Li14MnCuO9 [P3] was studied in HSE12s (remark: doubtful), where its theoretical band gap equals 1.60 eV.
Within PBEsol, RaMnN3 [Cmcm] is found to have a density of states within about 0.4 eV of the Fermi level of 0.437 states/eV per atom.
Al4 Ge2 La3 (010) [C2/m] (4.3 Å thick layer) was studied in HSE06 (remark: doubtful: it includes the strain energy of another functional's geometry), where its surface energy equals 1.18 J/m².
Within r²SCAN, V_S⁰ (next to 2 Au) in Au1 La1 S2 [Pc] (simulation box of 32 atoms) is found to have a theoretical widest gap near the Fermi level of 2.200 eV and a theoretical gap between filled and empty levels of 2.200 eV.
A sheet of HMnCl3 [P-1] (2 layers) was studied in SOGGA (remark: not the ground state), where its magnetic moment equals 1.00 μB per atom.
B1 Co1 Rh2 Sc1 [P4/mmm] was studied in PBEsol+DMFT, where its largest lasting moment of a d shell in the paramagnet equals 0.701 μB and its largest instantaneous moment of a d shell equals 1.504 μB.
Fe_Co (site 1 of 4) in Co3 Pd2 [P-6m2] (5.56% Fe substitution) was studied in PBEsol, where its lattice constant a equals 2.613 Å, its lattice constant c equals 20.84 Å, its mean distance from the doped site to its 12 nearest neighbours equals 2.567 Å and its change in volume per atom equals 0.273 %.
Ca substituting for Pb in rock-salt PbSe [Fm-3m] (1 in 16) was studied in MS1 (remark: doubtful: it includes the strain energy of another functional's geometry), where its substitution energy equals -3.18 eV.
Ga substituting for Zn (site 2 of 3) in Sr2Zn4InAl3 [C222] (1 in 12) was studied in r²SCAN+D4, where its density of states within about 0.4 eV of the Fermi level equals 0.331 states/eV per atom.
Within r²SCAN, Au1 Ba3 Ca1 [Pm-3m] is found to have a density of states within about 0.4 eV of the Fermi level of 1.298 states/eV per atom.
Within r²SCAN, Zr_Nb (site 2 of 3) in Cr1 Nb5 [Cmmm] (10% Zr substitution) is found to have a density of states within about 0.4 eV of the Fermi level of 1.244 states/eV per atom.
Ge2 Si5 (100) [C2/m] (d_slab = 15.7 Å, hydrogen termination) was studied in LAK (remark: doubtful: it includes the strain energy of another functional's geometry), where its surface energy relative to the bulk and H2 molecules equals 0.299 J/m².
Cu1 Gd1 O4 Y1 [Cmcm] was studied in PBEsol+SOC, where its magnetic moment equals 0.99 μB per atom.
Within HSE06, I substituting for Te (site 2 of 2) in Sc4GeTe3 [Cmmm] (1 in 12) (remark: doubtful: it includes the strain energy of another functional's geometry) is found to have a substitution energy of 1.45 eV.
LuTaN2O [Fmmm] was studied in MACE-MPA-0 (machine-learned potential), where its formation energy equals -1.90 eV per atom.
Within r²SCAN, Si_Ge (site 3 of 3) in Ag1 Ge4 Pt3 Sr2 [C222] (sublattice concentration 1/12) is found to have a lattice constant a of 6.277 Å, a lattice constant b of 6.301 Å, a lattice constant c of 10.09 Å, a mean distance from the doped site to its 5 nearest neighbours of 2.482 Å and a change in volume per atom of -0.505 %.